Computed values

With Eliashberg theory (on r2SCAN's linear response, with PBEsol's spin-orbit correction), we obtain for TiZrTe4 (space group P-3m1, No. 164) (spin-orbit: if heavy) a superconducting critical temperature Tc from the isotropic Eliashberg equations of 0.0 K, an anisotropic Eliashberg Tc (r2SCAN, with any spin-orbit correction) of 0.0 K, an electron-phonon interaction constant λ of 0.30, a logarithmic average phonon frequency ω_log in r2SCAN, including any spin-orbit correction of 12.0 meV, a r2SCAN electronic specific heat coefficient γ, including any spin-orbit correction of 5.26 mJ/(mol K²) and an electron–phonon coupling constant times mean square phonon energy (r2SCAN, including any spin–orbit correction) of 57 meV². Calculations on Y4As3 (space group R-3m, No. 166) with isotropic Eliashberg theory in r2SCAN yield a superconducting critical temperature Tc from the isotropic Eliashberg equations of 0.0 K. With isotropic Eliashberg theory in r2SCAN, we obtain for MoTc4Si3 (space group Cmcm) a superconducting critical temperature Tc from the isotropic Eliashberg equations of 2.2 K. Calculations on MoW2Ti2ScC6 (space group R3m, No. 160) (spin-orbit: if heavy) with Eliashberg theory (on r2SCAN's linear response, with PBEsol's spin-orbit correction) yield a superconducting critical temperature Tc from the isotropic Eliashberg equations of 4.1 K, an anisotropic Eliashberg Tc (r2SCAN, with any spin-orbit correction) of 4.6 K, an electron-phonon interaction constant λ of 0.61, a logarithmic average phonon frequency ω_log in r2SCAN, including any spin-orbit correction of 25.4 meV, a r2SCAN electronic specific heat coefficient γ, including any spin-orbit correction of 9.58 mJ/(mol K²) and a clean-limit London penetration depth (r2SCAN, with any spin-orbit correction) of 101 nm. With isotropic Eliashberg theory in r2SCAN, we obtain for BaGe2 (space group P-3m1, No. 164) (spin-orbit: if heavy) a superconducting critical temperature Tc from the isotropic Eliashberg equations of 0.0 K. With isotropic Eliashberg theory in PBEsol, we obtain for InNb2Zr2 (space group P4/nmm, No. 129) a superconducting critical temperature Tc from the isotropic Eliashberg equations of 7.2 K. Calculations on MgLi2B4 (space group R-3m, No. 166) (spin-orbit: if heavy) with isotropic Eliashberg theory in r2SCAN yield a superconducting critical temperature Tc from the isotropic Eliashberg equations of 8.8 K. With isotropic Eliashberg theory in PBEsol, we obtain for Ni3CoH8 (space group Pm-3m, No. 221) a superconducting critical temperature Tc from the isotropic Eliashberg equations of 0.0 K. Calculations on Al3Ti (space group I4/mmm, No. 139) with isotropic Eliashberg theory in r2SCAN yield a superconducting critical temperature Tc from the isotropic Eliashberg equations of 0.0 K. With isotropic Eliashberg theory in r2SCAN, we obtain for Sc4CON2 (space group R-3m, No. 166) (spin-orbit: if heavy) a superconducting critical temperature Tc from the isotropic Eliashberg equations of 0.0 K. With isotropic Eliashberg theory in r2SCAN, we obtain for Zr2Mo2C3 (space group C2/m) (spin-orbit: if heavy) a superconducting critical temperature Tc from the isotropic Eliashberg equations of 1.9 K. Calculations on CaB2 (space group P6/mmm) with isotropic Eliashberg theory in PBEsol yield a superconducting critical temperature Tc from the isotropic Eliashberg equations of 16.9 K. With isotropic Eliashberg theory in r2SCAN, we obtain for Ti3B2N2 (space group R-3m, No. 166) a superconducting critical temperature Tc from the isotropic Eliashberg equations of 0.2 K. With isotropic Eliashberg theory in PBEsol, we obtain for Li3PtGe2 (space group I41/amd) a superconducting critical temperature Tc from the isotropic Eliashberg equations of 0.8 K. With Eliashberg theory (on r2SCAN's linear response, with PBEsol's spin-orbit correction), we obtain for CoTe5 (space group P-3m1) (spin-orbit: if heavy) a superconducting critical temperature Tc from the isotropic Eliashberg equations of 2.3 K, an anisotropic Eliashberg Tc (r2SCAN, with any spin-orbit correction) of 2.3 K, an electron-phonon interaction constant λ of 0.75, a logarithmic average phonon frequency ω_log in r2SCAN, including any spin-orbit correction of 7.0 meV, a r2SCAN electronic specific heat coefficient γ, including any spin-orbit correction of 9.02 mJ/(mol K²) and a clean-limit London penetration depth (r2SCAN, with any spin-orbit correction) of 108 nm. Calculations on TiScLi2B6 (space group P-6m2, No. 187) with isotropic Eliashberg theory in PBEsol yield a superconducting critical temperature Tc from the isotropic Eliashberg equations of 0.6 K. Calculations on Nb3ZrO (space group P4/nmm, No. 129) (spin-orbit: if heavy) with isotropic Eliashberg theory in r2SCAN yield a superconducting critical temperature Tc from the isotropic Eliashberg equations of 9.2 K. Calculations on Ta4V5Cr3 (space group P-6m2) (spin-orbit: if heavy) with Eliashberg theory (on r2SCAN's linear response, with PBEsol's spin-orbit correction) yield a superconducting critical temperature Tc from the isotropic Eliashberg equations of 0.0 K, an anisotropic Eliashberg Tc (r2SCAN, with any spin-orbit correction) of 0.0 K, an electron-phonon interaction constant λ of 0.23, a logarithmic average phonon frequency ω_log in r2SCAN, including any spin-orbit correction of 22.7 meV, a r2SCAN electronic specific heat coefficient γ, including any spin-orbit correction of 17.67 mJ/(mol K²) and an electron–phonon coupling constant times mean square phonon energy (r2SCAN, including any spin–orbit correction) of 170 meV². With isotropic Eliashberg theory in r2SCAN, we obtain for TaTi2HfN4 (space group I4/mmm, No. 139) a superconducting critical temperature Tc from the isotropic Eliashberg equations of 23.7 K. Calculations on β-Nb2C with isotropic Eliashberg theory in r2SCAN yield a superconducting critical temperature Tc from the isotropic Eliashberg equations of 0.0 K. With isotropic Eliashberg theory in r2SCAN, we obtain for ScPtAl2 (space group Cmcm) a superconducting critical temperature Tc from the isotropic Eliashberg equations of 0.0 K. Calculations on In2Mg6N (space group P4/mmm, No. 123) with isotropic Eliashberg theory in r2SCAN yield a superconducting critical temperature Tc from the isotropic Eliashberg equations of 0.0 K. With isotropic Eliashberg theory in r2SCAN, we obtain for Zn9Cu2Ba (space group I41/amd, No. 141) a superconducting critical temperature Tc from the isotropic Eliashberg equations of 0.1 K. Experimentally, Re2B (hexagonal) has a superconducting temperature of 2.8 K. With Eliashberg theory (on r2SCAN's linear response, with PBEsol's spin-orbit correction), we obtain for Re2B (space group C2/m, No. 12) (spin-orbit: if heavy) a superconducting critical temperature Tc from the isotropic Eliashberg equations of 0.0 K, an anisotropic Eliashberg Tc (r2SCAN, with any spin-orbit correction) of 0.0 K, an electron-phonon interaction constant λ of 0.33, a logarithmic average phonon frequency ω_log in r2SCAN, including any spin-orbit correction of 23.7 meV, a r2SCAN electronic specific heat coefficient γ, including any spin-orbit correction of 2.73 mJ/(mol K²) and an electron–phonon coupling constant times mean square phonon energy (r2SCAN, including any spin–orbit correction) of 387 meV².